SiH₂I₂ on the fully Si–H terminated 4H-SiC(0001) surface, coverage 1.02 per nm², intact / rev-vdW-DF2//r2SCAN+rVV10 (remark: not checked against measurements) / adsorption energy, negative when adsorption is favourable -0.32 eV
a regular Si-O bond near the interface of SiO2 on Si(001), 0.7 Å into the amorphous SiO2 from interface 1, total charge 0, reaction: Si-O + NH3 → Si-NH2 + H-O / r2SCAN + harmonic transition-state theory (remark: one path at one site in one model; the bonds that change differ from those named; more than one step, with one saddle converged; only H's modes are counted, with one too many at the saddle; no tunnelling; not checked against measurements) / deuterium kinetic isotope effect (kH/kD) on the forward rate constant at 125 °C 1.6 / deuterium kinetic isotope effect (kH/kD) on the forward rate constant at 400 °C 1.3 / kH/kD for the reverse reaction at 125 °C 1.4 / kH/kD for the reverse reaction at 400 °C 1.3
indium gallium oxide (amorphous, 1 In per 5 Ga), O atom (bonded to 1 In and 2 Ga; 2.90 Å from the defect) at an O vacancy (charge 0; the missing O was bonded to 1 In and 2 Ga; nearest metals Ga at 1.5 Å, In at 1.8 Å, Ga at 2.3 Å, Ga at 3.2 Å and Ga at 3.4 Å) / HSE06 on r2SCAN geometries (remark: such values missed their lab check; a learned potential made the glass) / nuclear quadrupole coupling constant C_Q of ¹⁷O 5.22 MHz
reaction Ti(CH3)2(Cp)* → Ti(CH3)(Cp)* + CH3* on Si/Ti-terminated Ti5Si3(0001) / RPBE//rev-vdW-DF2 (remark: the program warned about an electronic state; the barrier may be far too high, as the path may not begin at the reactant's lowest pose) / forward activation barrier from the adsorbed reactant 0.49 eV
gallium zinc oxide (amorphous, 2 Ga per 1 Zn), O atom (bonded to 2 Ga and 1 Zn at 1.83 to 1.95 Å), defect-free, quenched sample 3 / r2SCAN with semicore states (remark: such values missed their lab check; a learned potential made the glass) / nuclear quadrupole coupling constant C_Q of ¹⁷O 5.46 MHz
bilayer of α-In2Se3-type Al2Te3 (fourfold side down) with its upper layer shifted 1/6 of the cell's long diagonal from AbBcA AbBcA stacking, sites lettered from the bottom, anions in capitals, AbBcA BcCaB is at 1/3 / r2SCAN+rVV10 (remark: not checked against measurements; rough, as the gap is nearly or fully closed) / ΔE vs. AbBcA BcCaB stacking 50.91 meV per unit cell / interlayer spacing d (between the facing atomic planes) 3.913 angstrom / ΔV (top vacuum − bottom vacuum) -2509.9 mV
RuAl in Pm-3m, cubic, random substitution of aluminum by phosphorus, 2.8 per 100 lattice sites, or 6% of the Al sites / PBEsol / typical P–P NN distance 4.62 angstrom / typical distance d(P–Al) to the closest Al atom 2.98 angstrom / typical distance d(P–Ru) to the closest Ru atom 2.45 angstrom / typical Al–Al NN distance 2.91 angstrom / typical distance d(Al–Ru) to the closest Ru atom 2.56 angstrom / typical Ru–Ru NN distance 2.95 angstrom
AlSb, interstitial Mg, charge +2, no free-carrier scattering, 1e20 defects/cm³, 300 K, relaxation-time approximation / PBEsol (partly with r2SCAN force constants) + T-matrix and Boltzmann transport (remark: the same calculation in r2SCAN missed its lab check on dopants that give free carriers; the defect's scattering is probably a little low) / cut-off frequency below which phonon modes account for 50% of the lattice heat conduction 1.1 THz / phonon mean-free-path threshold below which 50% of heat conduction occurs 650 nm